DFT results

DFT-HSE06 predicts that a Ge vacancy near the interface of pseudomorphic Si on Si0.75Ge0.25(001) (7.5 Å into the Si0.75Ge0.25 from interface 1, at a site bonded to 2 Ge + 2 Si) (remark: one site in one model; one charge is only metastable; includes a wider rearrangement of the stack; this method missed its lab check) has a position of the vertical +2 → +1 level above the top of the valence band of Si0.75Ge0.25 of 0.04 eV, a Franck-Condon relaxation energy in charge state +1 after the vertical transition from +2 of 0.12 eV, a position of the vertical +1 → +2 level above the top of the valence band of Si0.75Ge0.25 of -0.22 eV, a Franck-Condon relaxation energy in charge state +2 after the vertical transition from +1 of 0.14 eV and a total mass-weighted displacement, +2/+1 of 4.3 amu^½ Å.